DFT results

DD-r²SCAN run on monoclinic HfO2 (space group P21/c), Ba on Hf's site next to a vacancy of O, on the O site with 3 Hf neighbours at a mean 2.08 Å, net spin 0 μB at charge 0 and 1 μB at charge -1 (remark: the host also self-traps holes; such values missed their lab check) finished: emission width at 0 K (hole capture at charge -1) = 0.51 eV
HSE06 run on ordered Hf₀.₅Zr₀.₅O₂ (space group Pc), tantalum-for-hafnium substitution (TaHf), net spin 1 μB at charge 0 and 2 μB at charge -1 (remark: the host also self-traps holes; such values missed their lab check) finished: emission width at 0 K (hole capture at charge -1) = 0.53 eV
DD-r²SCAN run on 3C-SiC (space group F-43m), F on C's site, net spin 0 μB at charge +3 and 1 μB at charge +2 (remark: such values missed their lab check) finished: emission width at 0 K (electron capture at charge +3) = 0.28 eV, emission width at 0 K (hole capture at charge +2) = 0.32 eV
HISS run on α-Al₂O₃, zinc-for-aluminum substitution adjacent to hydrogen at an interstitial site (Zn_{Al}–Hᵢ), net spin 1 μB at charge -1 and 0 μB at charge -2 (remark: one charge is never the lowest (negative U); the pair isn't bound at some charges; such values missed their lab check) finished: emission width at 0 K (electron capture at charge -1) = 0.81 eV, emission width at 0 K (hole capture at charge -2) = 0.80 eV
HSE06 run on tetragonal SrTiO₃ (space group I4/mcm), cobalt-for-titanium substitution (CoTi), net spin 1 μB at charge 0 and 2 μB at charge -1, in a metastable form at charge -1 (remark: the spin is unsure; a lower electronic state was found; depends on the cell's size; may include a distortion of the host itself; such values missed their lab check) finished: emission width at 0 K (electron capture at charge 0) = 0.56 eV